DFT results

When RhLa2Ca (P63/mmc, no. 194) is calculated with r2SCAN, the electric field gradient V_zz at Ca is 0.19 ×10²¹ V/m², the η_Q(Ca) is 0.00, the magnitude of e²qQ/h at the Ca site is 0.190 MHz, the highest pure quadrupole resonance frequency of calcium is 0.041 MHz, the electric field gradient V_zz at La is -1.68 ×10²¹ V/m² and the η_Q(La) is 0.00. When K3CeNb2O8 (P-3m1) is calculated with r²SCAN+U, the net magnetization is 0.1 Bohr magnetons per atom. When Nb2AgF11 (Ibam, no. 72) is calculated with r²SCAN shifted to the HSE06 gap, the n_a(589 nm) is 1.59, the refractive index at 589 nm for light polarized along b is 1.67 and the index of refraction for c-polarized light (589 nm) is 1.66. When PaEr2Rb2Te6 (C2/m, no. 12) is calculated with r²SCAN+rVV10, the local magnetic moment on Pa excluding 4f moments is 1.05 μ_B. When UAc2NaSe6 (R3, no. 146) is calculated with r²SCAN+rVV10, the Bader volume averaged over Na sites is 9.0 Å³, the Bader volume averaged over Ac sites is 27.7 Å³, the Bader volume averaged over U sites is 19.4 Å³ and the Bader volume averaged over Se sites is 37.7 Å³. When Sn2InNaBr8 (P2/m, no. 10) is calculated with r²SCAN+rVV10 shifted to the HSE06 gap, the theoretical absorption onset energy minus bandgap is 0.28 eV, the direct optical absorption onset E_onset at 10 μm⁻¹ is 2.64 eV, the coefficient of direct absorption for 589 nm light is 0.00 per μm and the limiting efficiency of a 0.5-micrometre-thick solar cell based on the direct absorption spectrum is 12.4 %. We ran r²SCAN+rVV10 on Sb4PTe7 (P-3m1, no. 164) and found that its ΔE_f is 0.0 eV/atom. When Sn3AuCa2 (Fmmm, no. 69) is calculated with r2SCAN, the shortest Au–Sn bond length is 2.63 Å and the shortest Ca–Sn bond length is 3.47 Å.